With PBEsol on HSE06 geometries, we obtain for W_Hf-S_O in monoclinic hafnium(IV) oxide [P2_1/c] (charge -1, spin 3/2, on the O site with 3 Hf at a mean 2.08 Å, about C1 symmetry, nucleus: O with 1 W at 2.08 Å and 3 Hf at 2.08 to 2.19 Å, 2.08 Å from the atom with the most spin) an isotropic ¹⁷O hyperfine coupling a of -0.02 MHz, an axial ¹⁷O hyperfine coupling b (A∥ = a + 2b) of 1.88 MHz, a quadrupole coupling eQVzz/h of ¹⁷O of -1.40 MHz and a net spin on the atom (in its Voronoi cell) of 0.119 electrons.
With DD-PBE0 on HSE06 geometries, we obtain for Sc on Zr's site next to Y on Zr's site in monoclinic ZrO2 [P21/c] (charge -1, spin 1/2, about C1 symmetry, nucleus: O with 2 Zr at 2.00 to 2.12 Å and 1 Y at 2.17 Å, 2.9 Å from the atom with the most spin) (remark: this charge is never the stable one) an isotropic ¹⁷O hyperfine coupling a of -5.19 MHz, an axial ¹⁷O hyperfine coupling b (A∥ = a + 2b) of -4.80 MHz, a quadrupole coupling eQVzz/h of ¹⁷O of -0.90 MHz and a net spin on the atom (in its Voronoi cell) of 0.026 electrons.
With PBEsol on HSE06 geometries, we obtain for W_Hf-F_O in HfZrO4 (hafnium zirconate) [Pc] (polar orthorhombic phase, Hf and Zr in alternate (001) planes, charge -1, spin 1, on the O site with 2 Hf and 1 Zr at a mean 2.11 Å, about C1 symmetry, nucleus: O with 2 Zr at 2.13 to 2.25 Å, 1 W at 2.15 Å and 1 Hf at 2.21 Å, 2.15 Å from the atom with the most spin) an isotropic ¹⁷O hyperfine coupling a of -2.10 MHz, an axial ¹⁷O hyperfine coupling b (A∥ = a + 2b) of 2.53 MHz, a quadrupole coupling eQVzz/h of ¹⁷O of 1.32 MHz and a net spin on the atom (in its Voronoi cell) of 0.091 electrons.
With HSE06, we obtain for P_Si-N_O in HfSiO4 (hafnium(IV) silicate) [I4_1/amd] (charge -1, spin 1/2, about C1 symmetry, nucleus: O with 1 Si at 1.61 Å and 2 Hf at 2.18 to 2.19 Å, 2.19 Å from the atom with the most spin, the lower in isotropic coupling's size of 2 such) (remark: this charge is never the stable one) an isotropic ¹⁷O hyperfine coupling a of 7.80 MHz, an axial ¹⁷O hyperfine coupling b (A∥ = a + 2b) of -1.63 MHz, a net spin on the atom (in its Voronoi cell) of 0.046 electrons, a net s spin on the atom (in its PAW sphere) of -0.001 electrons and a net p spin on the atom (in its PAW sphere) of -0.001 electrons.
With HSE06, we obtain for the Si_Al defect in theta-aluminum(III) oxide [C2/m] (charge 0, spin 1/2, on the Al site with 4 O at a mean 1.77 Å, about C1 symmetry, nucleus: O with 1 Si at 1.75 Å and 3 Al at 1.99 to 2.07 Å, 1.75 Å from the atom with the most spin) (remark: this charge is never the stable one) an isotropic ¹⁷O hyperfine coupling a of -115 MHz, an axial ¹⁷O hyperfine coupling b (A∥ = a + 2b) of -9.63 MHz, a quadrupole coupling eQVzz/h of ¹⁷O of -2.97 MHz, a field-gradient asymmetry η of 0.27, a net spin on the atom (in its Voronoi cell) of 0.078 electrons and a net s spin on the atom (in its PAW sphere) of 0.012 electrons.
Calculations on Si_Ga-Mg_Ga in beta-gallium sesquioxide [C2/m] (charge +1, spin 1/2, on the Ga site with 4 O at a mean 1.84 Å and the Ga site with 6 O at a mean 2.00 Å, about C1 symmetry, nucleus: O with 2 Ga at 1.92 to 2.09 Å and 1 Mg at 2.14 Å, with the most spin) with r2SCAN on HSE06 geometries (remark: in a test radical the isotropic part was over 25% off the all-electron value) yield an isotropic ¹⁷O hyperfine coupling a of -90.8 MHz and an axial ¹⁷O hyperfine coupling b (A∥ = a + 2b) of -111 MHz.